DFT results

- La2BiTh2O3NTe [Pm, no. 6]: HSE06 calculated band gap 0.86 eV
- CaInGaO4 [Pnma]: HSE06 calculated band gap 4.08 eV
- Li2S [P63/mmc, no. 194]: r²SCAN+D4 calculated band gap 3.58 eV
- BiSbTe [P3m1, no. 156]: r²SCAN+rVV10 calculated band gap 0.00 eV
- BiMgGaS4 [P4/nnc, no. 126]: HSE06 calculated band gap 2.27 eV
- Bi2FeCrO6 [P21, no. 4]: r²SCAN+U calculated band gap 1.98 eV [expt.: Bi2FeCrO6 (phase not stated): band gap 1.5 eV (solar cell absorber, gap depends on Fe/Cr ordering)]
- Y4Si3 [I-43d, no. 220]: HSE06 calculated band gap 0.00 eV
- Y2ZrO5 [Cmcm, no. 63]: HSE06 calculated band gap 5.85 eV